Calculated properties

According to DFT (PBEsol), Sn2Si6C7Ge (space group P3m1) (-1% biaxial strain in the (0001) plane) has a length of lattice vector a of 3.224 Å, a c of 22.77 Å, a D_calc of 4.556 g/cm³, a mean nearest-neighbor separation of 1.943 Å, a distance from silicon to the closest atom in its first coordination shell of 1.846 Å and a longest Si bond length in the first coordination shell of 1.960 Å.
At the DFT (PBE) level, InGa5N6 (space group Cm) (-2% biaxial strain in the (001) plane) shows a length of lattice vector a of 11.88 Å, a unit cell dimension b of 3.207 Å, a c of 7.901 Å, a D_calc of 6.248 g/cm³, a mean nearest-neighbor separation of 1.965 Å and a distance from nitrogen to the closest atom in its first coordination shell of 1.926 Å.
According to DFT (PBE), NaLiNb2Se6 (space group R32) (at 3 GPa) has a length of lattice vector a of 6.859 Å, a c of 16.61 Å, a D_calc of 5.077 g/cm³, a mean nearest-neighbor separation of 2.540 Å, a distance from selenium to the closest atom in its first coordination shell of 2.515 Å and a longest Se bond length in the first coordination shell of 2.756 Å.
At the DFT (PBE) level, HgCuAs (space group P4/nmm) shows a length of lattice vector a of 3.935 Å, a c of 7.381 Å, a D_calc of 9.854 g/cm³, a mean nearest-neighbor separation of 2.503 Å, a distance from mercury to the closest atom in its first coordination shell of 2.782 Å and a longest Hg bond length in the first coordination shell of 2.889 Å.